DFT results

Formula, System, Functional, Remark, Result
bare (0001)-oriented ruthenium surface, "surface Ru atom (bonded to 9 Ru, and to Cl of the adsorbate; level with the adsorbate-free surface's top heavy atom; one of 8 alike) beside the adsorbed product of the step MoCl4* → MoCl3* + Cl* (earlier: MoCl5 dissociates at its bond to Cl), surface coverage 0.99 nm⁻²", RPBE ΔSCF on r²SCAN+rVV10 geometries, "its lab check passed, but had no case like this; the product may have lower forms", Fermi-referenced Ru 3d5/2 XPS binding energy calibrated to a single measured peak 279.72 eV; Ru 3d5/2 core-level shift with respect to the substrate line -0.27 eV
pristine RuAl (110) facet, "surface Ru atom (bonded to 6 Al and 4 Ru, and to 2 O of the adsorbate; 0.1 Å above the adsorbate-free surface's top heavy atom) beside reacted O3 (split into 3 × O (on Al and Ru)), surface coverage 1.00 nm⁻²", RPBE ΔSCF on r²SCAN+rVV10 geometries, "its lab check passed, but had no case like this; its calibration, in a metal, may not carry over; other products may be lower", Fermi-referenced Ru 3d5/2 XPS binding energy calibrated to a single measured peak 279.47 eV